DFT results

Formula	Space group	System	Theory	Remark	Result
TiN	Fm-3m	W on Ti's site at the top of the slip by 1/2[1-10] on (110)	PBEsol on r2SCAN geometries	not checked against measurements	ΔE_seg (site adjacent to the fault plane, nearest position, negative = segregation favored) -0.416 eV
hexagonal SiC (silicon carbide)	No. 186	one Si atom in place of C at a (4,4) stacking fault (quadruple Shockley type) on the (0001) plane, 4H polytype, Zhdanov notation read towards the Si face, charge state 0	HSE06 on r2SCAN geometries (VASP)	not checked against measurements	segregation energy E_seg from a cubic site in the bulk to the site nearest the stacking-fault plane (negative values indicate attraction) 0.031 eV; E_seg at the lowest-energy site near the fault (referenced to the cubic site in the bulk, negative means bound) 0.008 eV
AlP	F-43m	Fe on Al's site at the intrinsic stacking fault on (111), charge 0	DFT-r2SCAN	not checked against measurements	ΔE_seg (site adjacent to the fault plane, nearest position, negative = segregation favored) 0.004 eV; minimum segregation energy among sites near the fault, negative if attractive -0.010 eV; change in fault energy per 1% of sites, estimated for a dilute random solid solution 0.1 mJ/m²
cubic Al (aluminum)	No. 225	substitutional Ga on the Al site at the maximum of the generalized stacking fault energy (GSFE) curve for 1/6[11-2] slip on the (111) plane	RPBE on r2SCAN geometries	not checked against measurements	ΔE_seg (site adjacent to the fault plane, nearest position, negative = segregation favored) -0.054 eV